Computed values

intermetallic Ti3NbAl2 (P-3m1)
functional: r²SCAN+rVV10
ratio of the second-greatest to the greatest of the three principal plasma energies: 0.82
share of sunlight that a flat surface absorbs: 44 %
transmittance of daylight through a film 10 nm thick: 19 %
plasmonic quality −ε1/ε2 at 633 nm: 0.00
reflectance at 633 nm: 55 %
contrast of the reflectance between polarisations at 633 nm: 9 points

intermetallic Sr3Ni4Zn4 (I-43m)
functional: r²SCAN
ratio of the second-greatest to the greatest of the three principal plasma energies: 1
share of sunlight that a flat surface absorbs: 39 %
transmittance of daylight through a film 200 nm thick: 0.00 %
plasmonic quality −ε1/ε2 at 555 nm: 0.44
reflectance at 555 nm: 55 %
contrast of the reflectance between polarisations at 555 nm: 0 points

Rh7Pt2 (C2/m)
functional: r²SCAN
ratio of the second-greatest to the greatest of the three principal plasma energies: 1
share of sunlight that a flat surface absorbs: 16 %
transmittance of daylight through a film 10 nm thick: 11 %
plasmonic quality −ε1/ε2 at 633 nm: 1.22
reflectance at 633 nm: 83 %
contrast of the reflectance between polarisations at 633 nm: 0 points

Ti8C3N4 (P4_332)
functional: r²SCAN+rVV10
ratio of the second-greatest to the greatest of the three principal plasma energies: 1
share of sunlight that a flat surface absorbs: 42 %
transmittance of daylight through a film 10 nm thick: 39 %
plasmonic quality −ε1/ε2 at 1064 nm: 0.34
reflectance at 1064 nm: 71 %
contrast of the reflectance between polarisations at 1064 nm: 0 points

PaMg2Rh3 (Cmmm)
functional: r²SCAN
ratio of the second-greatest to the greatest of the three principal plasma energies: 0.80
share of sunlight that a flat surface absorbs: 44 %
transmittance of daylight through a film 10 nm thick: 22 %
plasmonic quality −ε1/ε2 at 633 nm: 0.00
reflectance at 633 nm: 56 %
contrast of the reflectance between polarisations at 633 nm: 8 points

ScZrNi2Sn2 (R3m)
functional: r²SCAN
ratio of the second-greatest to the greatest of the three principal plasma energies: 1
share of sunlight that a flat surface absorbs: 56 %
transmittance of daylight through a film 10 nm thick: 30 %
plasmonic quality −ε1/ε2 at 633 nm: 0.00
reflectance at 633 nm: 44 %
contrast of the reflectance between polarisations at 633 nm: 1 points

intermetallic Ti3W2 (P4_2/mnm)
functional: r²SCAN+rVV10
ratio of the second-greatest to the greatest of the three principal plasma energies: 0.95
share of sunlight that a flat surface absorbs: 37 %
transmittance of daylight through a film 10 nm thick: 19 %
plasmonic quality −ε1/ε2 at 633 nm: 0.14
reflectance at 633 nm: 61 %
contrast of the reflectance between polarisations at 633 nm: 3 points

Ti4GaC2 (P63/mmc)
functional: r²SCAN+rVV10
ratio of the second-greatest to the greatest of the three principal plasma energies: 1
share of sunlight that a flat surface absorbs: 47 %
transmittance of daylight through a film 10 nm thick: 31 %
plasmonic quality −ε1/ε2 at 633 nm: 0.00
reflectance at 633 nm: 51 %
contrast of the reflectance between polarisations at 633 nm: 6 points

Sm2TlH2 (samarium thallium hydride) (I4/mmm)
functional: r²SCAN
ratio of the second-greatest to the greatest of the three principal plasma energies: 1
share of sunlight that a flat surface absorbs: 50 %
transmittance of daylight through a film 200 nm thick: 0.00 %
plasmonic quality −ε1/ε2 at 555 nm: 0.00
reflectance at 555 nm: 50 %
contrast of the reflectance between polarisations at 555 nm: 3 points

Li2Ni12P7 (lithium nickel phosphide) (P-6)
functional: r²SCAN+rVV10
ratio of the second-greatest to the greatest of the three principal plasma energies: 0.67
share of sunlight that a flat surface absorbs: 42 %
transmittance of daylight through a film 10 nm thick: 28 %
plasmonic quality −ε1/ε2 at 633 nm: 0.11
reflectance at 633 nm: 54 %
contrast of the reflectance between polarisations at 633 nm: 12 points

intermetallic HoMnAl (Imma)
functional: r²SCAN
ratio of the second-greatest to the greatest of the three principal plasma energies: 0.95
share of sunlight that a flat surface absorbs: 42 %
transmittance of daylight through a film 200 nm thick: 0.00 %
plasmonic quality −ε1/ε2 at 555 nm: 0.25
reflectance at 555 nm: 52 %
contrast of the reflectance between polarisations at 555 nm: 8 points

Hf3ZnN (hafnium zinc nitride) (Cmcm)
functional: r²SCAN+rVV10
ratio of the second-greatest to the greatest of the three principal plasma energies: 0.55
share of sunlight that a flat surface absorbs: 49 %
transmittance of daylight through a film 10 nm thick: 26 %
plasmonic quality −ε1/ε2 at 633 nm: 0.00
reflectance at 633 nm: 49 %
contrast of the reflectance between polarisations at 633 nm: 2 points

Zr3Cu3Sn3H2 (zirconium copper tin hydride) (P-62m)
functional: r²SCAN
ratio of the second-greatest to the greatest of the three principal plasma energies: 1
share of sunlight that a flat surface absorbs: 47 %
transmittance of daylight through a film 10 nm thick: 22 %
plasmonic quality −ε1/ε2 at 633 nm: 0.00
reflectance at 633 nm: 49 %
contrast of the reflectance between polarisations at 633 nm: 2 points

Pt3Bi4Te2 (platinum bismuth telluride) (P31m)
functional: r²SCAN
ratio of the second-greatest to the greatest of the three principal plasma energies: 1
share of sunlight that a flat surface absorbs: 34 %
transmittance of daylight through a film 10 nm thick: 22 %
plasmonic quality −ε1/ε2 at 633 nm: 0.19
reflectance at 633 nm: 56 %
contrast of the reflectance between polarisations at 633 nm: 4 points

Ti4MoSe4 (titanium molybdenum selenide) (I4/m)
functional: r²SCAN
ratio of the second-greatest to the greatest of the three principal plasma energies: 0.90
share of sunlight that a flat surface absorbs: 47 %
transmittance of daylight through a film 10 nm thick: 28 %
plasmonic quality −ε1/ε2 at 633 nm: 0.00
reflectance at 633 nm: 52 %
contrast of the reflectance between polarisations at 633 nm: 6 points

In2Sb2Se5 (P-3m1)
functional: r²SCAN+rVV10
ratio of the second-greatest to the greatest of the three principal plasma energies: 1
share of sunlight that a flat surface absorbs: 49 %
transmittance of daylight through a film 10 nm thick: 24 %
plasmonic quality −ε1/ε2 at 1550 nm: 0.00
reflectance at 1550 nm: 45 %
contrast of the reflectance between polarisations at 1550 nm: 7 points

Ti2AlGe3 (titanium aluminum germanide) (Amm2)
functional: r²SCAN+rVV10
ratio of the second-greatest to the greatest of the three principal plasma energies: 0.68
share of sunlight that a flat surface absorbs: 46 %
transmittance of daylight through a film 10 nm thick: 20 %
plasmonic quality −ε1/ε2 at 633 nm: 0.00
reflectance at 633 nm: 51 %
contrast of the reflectance between polarisations at 633 nm: 8 points

cubic perovskite SrCrO3 (Pm-3m)
functional: r²SCAN
ratio of the second-greatest to the greatest of the three principal plasma energies: 0.36
share of sunlight that a flat surface absorbs: 71 %
transmittance of daylight through a film 10 nm thick: 61 %
plasmonic quality −ε1/ε2 at 633 nm: 0.00
reflectance at 633 nm: 21 %
mean ε2 of the transitions between bands from 800 to 2500 nm: 0.8

intermetallic MgNiIn4 (Cmcm)
functional: r²SCAN+rVV10
ratio of the second-greatest to the greatest of the three principal plasma energies: 0.86
share of sunlight that a flat surface absorbs: 27 %
transmittance of daylight through a film 10 nm thick: 14 %
plasmonic quality −ε1/ε2 at 633 nm: 0.54
reflectance at 633 nm: 72 %
contrast of the reflectance between polarisations at 633 nm: 6 points

Pd3Se2 (palladium selenide) (R32)
functional: r²SCAN
ratio of the second-greatest to the greatest of the three principal plasma energies: 0.97
share of sunlight that a flat surface absorbs: 40 %
transmittance of daylight through a film 10 nm thick: 30 %
plasmonic quality −ε1/ε2 at 633 nm: 0.24
reflectance at 633 nm: 56 %
contrast of the reflectance between polarisations at 633 nm: 13 points

Tm3Pd4Ge4 (thulium palladium germanide) (Immm)
functional: r²SCAN
ratio of the second-greatest to the greatest of the three principal plasma energies: 0.84
share of sunlight that a flat surface absorbs: 52 %
transmittance of daylight through a film 10 nm thick: 28 %
plasmonic quality −ε1/ε2 at 633 nm: 0.00
reflectance at 633 nm: 45 %
contrast of the reflectance between polarisations at 633 nm: 4 points

Ti2Nb8Mo (C2/m)
functional: r²SCAN
ratio of the second-greatest to the greatest of the three principal plasma energies: 0.96
share of sunlight that a flat surface absorbs: 31 %
transmittance of daylight through a film 200 nm thick: 0.00 %
plasmonic quality −ε1/ε2 at 555 nm: 0.05
reflectance at 555 nm: 54 %
contrast of the reflectance between polarisations at 555 nm: 0 points

ScMg2Sn (P4/mmm)
functional: r²SCAN+rVV10
ratio of the second-greatest to the greatest of the three principal plasma energies: 1
share of sunlight that a flat surface absorbs: 45 %
transmittance of daylight through a film 200 nm thick: 0.00 %
plasmonic quality −ε1/ε2 at 555 nm: 0.00
reflectance at 555 nm: 52 %
contrast of the reflectance between polarisations at 555 nm: 4 points

PtSbTe (P2_13)
functional: r²SCAN
ratio of the second-greatest to the greatest of the three principal plasma energies: 1
share of sunlight that a flat surface absorbs: 47 %
transmittance of daylight through a film 10 nm thick: 19 %
plasmonic quality −ε1/ε2 at 633 nm: 0.00
reflectance at 633 nm: 48 %
contrast of the reflectance between polarisations at 633 nm: 0 points